Computed values

Within DFT-HSE06, O interstitial near SiO2 on polar-face 4H-SiC (0.6 Å into the amorphous SiO2 from interface 2, the C face, (000-1), of 4H-SiC against SiO2, bonded to 1 C + 2 Si at charge +2, bonded to 2 Si at charge -2) (remark: one site in one model; one charge is only metastable; this method missed its lab check) is found to have a (+1/0) charge transition level above the VBM of 4H-SiC of -0.93 eV, an E_CBM − ε(+1/0) in 4H-SiC of 4.07 eV, a trap energy E_T − E_V for the +1/0 transition, with respect to the a-SiO2 valence band of 1.39 eV and a trap level (+1/0) below E_C of a-SiO2 of 6.08 eV.